formula  space group  case  method  remark  result
Rb2NbI6  Fm-3m  -  WC  -  mean density of states in a window of roughly ±0.4 eV centred on EF 0.711 states/eV per atom
D022 TiAl3  -  -  mBEEF  -  mean density of states in a window of roughly ±0.4 eV centred on EF 0.442 states/eV per atom
hexagonal Sc2SbBi  #194  -  DFT (PBEsol)  -  mean density of states in a window of roughly ±0.4 eV centred on EF 0.298 states/eV per atom; Hill-averaged shear modulus GH 35.39 GPa; Young's modulus E in the Hill approximation 90.51 GPa; elastic modulus C11 98.57 GPa; elastic modulus C12 46.34 GPa; elastic modulus C13 54.75 GPa
rhombohedral Co-Pt-Ni compound CoPt2Ni2  #160  neutral Co vacancy, simulation box of 35 atoms  SOGGA  -  mean density of states in a window of roughly ±0.4 eV centred on EF 1.371 states/eV per atom; spin polarization near EF -55.39 %; cell spin magnetic moment 24.13 Bohr magnetons; maximum local spin moment 1.924 Bohr magnetons
monoclinic rubidium titanium selenide (RbTi5Se8)  #12  neutral Se vacancy (site 1 of 4), simulation box of 28 atoms  DFT (PBEsol)  doubtful: it relaxed to a cell whose proportions differ from the given one's by over 8%  mean density of states in a window of roughly ±0.4 eV centred on EF 0.773 states/eV per atom
IrSn  P-3m1  Zr substituting for Sn, 1 in 18  r2SCAN meta-GGA  -  mean density of states in a window of roughly ±0.4 eV centred on EF 0.401 states/eV per atom
trigonal lanthanum rhodium platinum phosphide (La2RhPtP2)  #156  neutral Rh antisite on the P site (next to 3 Rh), simulation box of 54 atoms  HSE06 hybrid DFT  -  mean density of states in a window of roughly ±0.4 eV centred on EF 0.307 states/eV per atom
monoclinic ordered W0.6875Mo0.3125  #6  neutral W vacancy (site 3 of 8), simulation box of 32 atoms  BEEF-vdW  -  mean density of states in a window of roughly ±0.4 eV centred on EF 0.522 states/eV per atom